Simulation summary

| compound | space group | case | theory | remark | result |
|---|---|---|---|---|---|
| tetragonal La₂Ni₂Ag | No. 127 | (101)-oriented surface, 10.1 Å film | r²SCAN | - | computed bandgap 0.00 eV |
| monoclinic La₅NO₂S₄ | No. 12 | - | r²SCAN | - | E_f -2.85 eV per atom |
| CaNi2Cu4 | I4/mmm | (101) surface, 11.3 Å film | r²SCAN | - | mean nearest-neighbor separation 2.423 angstrom; film thickness t from the outermost nuclear positions 9.770 angstrom; shortest nearest-neighbor distance 2.330 angstrom |
| tetragonal NbPd₁₂Al₃ | No. 123 | point defect Zn_Pd (site 2 of 5), 8.33% Zn | r²SCAN | - | DOS within ~0.4 eV of EF 0.224 states/eV per atom |
| monoclinic Co₅Ga₆ | No. 12 | - | GGA-PBEsol | - | unit cell dimension a 6.860 angstrom; lattice constant b 12.01 angstrom; c 4.011 angstrom |
| rhombohedral GeSi₅ | No. 146 | neutral point defect V_Ge (site 2 of 2), 48-atom cell | HSE | doubtful | total spin magnetic moment of the cell 0.250 μ_B; maximum local spin moment 0.025 μ_B |
| trigonal CsRbPtC₂ | No. 156 | - | r²SCAN | doubtful | hole eff. mass (directional harmonic avg.) 0.368 mₑ |
| tetragonal Ag₂CuSbSe₄ | No. 121 | (100)-oriented surface, 14.3 Å film | GGA-PBEsol | - | surface energy 0.46 J/m^2 |
| orthorhombic YPdGa₂ | No. 63 | neutral point defect Pd_Y, 32-atom cell, from the pure elements | WC | doubtful: it includes the strain energy of another functional's geometry | ΔEf 2.32 eV |
| TaTi9Rh6 | Cmmm | close pair | HSE | - | DOS within ~0.4 eV of EF 0.584 states/eV per atom |
| trigonal BaSrPd₂P₂ | No. 164 | (11-20)-oriented surface, 8.3 Å film | GGA-PBEsol | - | surface energy 1.05 J/m^2 |
| PrCd2 | - | (10-10) film, about 9 Å thick | HSE | - | DOS within ~0.2 eV of EF 0.531 states/eV per atom; spin polarization around the Fermi energy 8.96 %; maximum local spin moment 2.390 μ_B |